Calculated properties

[SevenNet-0 (machine-learned potential)] Na2CoCrO4 (P-3m1): lowest optical phonon at the zone centre (negative if imaginary) = 54.03 cm⁻¹
[RPBE] Rb4CuPBr3 (P-6m2), at 1 GPa: volume = 40 Å³/atom
[rev-vdW-DF2] ordered Ta0.5Nb0.5C (Pmm2) (remark: doubtful: it includes the strain energy of another functional's geometry): energy relative to the P-6m2 order with 25% unlike pairs = 0.307 meV/atom
[PET-OMat-S (machine-learned potential)] ordered Sn0.125Si0.375Ge0.5 (Pmm2), +1% biaxial strain in the (001) plane: lowest optical phonon at the zone centre (negative if imaginary) = 59.85 cm⁻¹
[PET-OMAD-S (machine-learned potential)] InBN2 (P-6m2): lowest optical phonon at the zone centre (negative if imaginary) = -688.4 cm⁻¹
[DFT (PBE)] AlGa2N3 (Cc): volume = 11 Å³/atom
[DFT (PBEsol)] Bi2Te2Se, sheet: lowest optical phonon at the zone centre (negative if imaginary) = 38.10 cm⁻¹
[DFT (PBEsol)] GeSi5N8 (Pm), +1% biaxial strain in the (010) plane, other dimensions held: mean distance to the nearest neighbour = 1.753 Å, shortest distance from Si to its first shell of neighbours = 1.732 Å, longest distance from Si to its first shell of neighbours = 1.771 Å
[DFT (PBEsol)] hcp Ta: density = 16.58 g/cm³, mean distance to the nearest neighbour = 2.866 Å, lattice constant a = 2.866 Å, lattice constant c = 5.093 Å, shortest distance from Ta to another atom = 2.866 Å; vs expt.: Ta (Im-3m): density 16.6 g/cm³ (bulk)
[DFT (PBE)] elpasolite Cs2LiLaBr6 (Fm-3m): volume = 37 Å³/atom
[PBE+D3(BJ)] AsPSeTe2 (R3m): formation energy = 0.0 eV/atom
[MACE-MPA-0+D3(BJ) (machine-learned potential)] ordered Mg0.5Zn0.5O (P-4m2): volume = 12 Å³/atom